{"formula": "Co15Ge16Mg16Pt", "sg": "No. 121", "xc": "r2SCAN", "density [g/cm³]": 5.92, "energy above competing phases [meV/atom]": 12, "cohesive energy [eV/atom]": 3.69, "states at Fermi level [per eV per atom]": 0.40}
{"formula": "Ca2CuGa3", "sg": "No. 8", "xc": "r2SCAN", "density [g/cm³]": 4.83, "energy above competing phases [meV/atom]": -2, "cohesive energy [eV/atom]": 3.26, "states at Fermi level [per eV per atom]": 0.48}
{"formula": "double perovskite Ba2MnMoO6", "sg": "Fm-3m", "xc": "r²SCAN+U", "density [g/cm³]": 6.28, "energy above competing phases [meV/atom]": -38}
{"formula": "PbTe3", "sg": "No. 123", "xc": "r2SCAN", "density [g/cm³]": 7.27, "energy above competing phases [meV/atom]": 65, "cohesive energy [eV/atom]": 2.59, "states at Fermi level [per eV per atom]": 0.38}
{"formula": "N2NbSc", "sg": "No. 194", "xc": "r2SCAN", "density [g/cm³]": 6.38, "energy above competing phases [meV/atom]": -107, "cohesive energy [eV/atom]": 6.88}
{"formula": "NbRu", "sg": "No. 123", "xc": "r2SCAN", "density [g/cm³]": 10.21, "energy above competing phases [meV/atom]": 80, "cohesive energy [eV/atom]": 6.59, "states at Fermi level [per eV per atom]": 1.12}
{"formula": "ilmenite-type O3SbTl", "xc": "vdW-DF-cx", "density [g/cm³]": 7.03, "energy above competing phases [meV/atom]": -81}
{"formula": "B15Cu16GaSe32", "sg": "No. 82", "xc": "r²SCANh", "density [g/cm³]": 5.71, "energy above competing phases [meV/atom]": 10}
{"formula": "F40Ga7Sn8W", "sg": "No. 2", "xc": "r2SCAN", "density [g/cm³]": 5.01, "energy above competing phases [meV/atom]": 29, "cohesive energy [eV/atom]": 4.22}
{"formula": "V7O13", "sg": "P-1", "xc": "r2SCAN", "density [g/cm³]": 4.72, "energy above competing phases [meV/atom]": 1, "cohesive energy [eV/atom]": 6.14, "states at Fermi level [per eV per atom]": 0.26}
{"formula": "Al3Ge2O14SbSr3", "sg": "No. 150", "xc": "r2SCAN", "density [g/cm³]": 4.59, "energy above competing phases [meV/atom]": -26, "cohesive energy [eV/atom]": 5.65}
{"formula": "Au3BaMg2", "sg": "No. 191", "xc": "r2SCAN", "density [g/cm³]": 9.35, "energy above competing phases [meV/atom]": 100, "cohesive energy [eV/atom]": 3.21, "states at Fermi level [per eV per atom]": 0.46}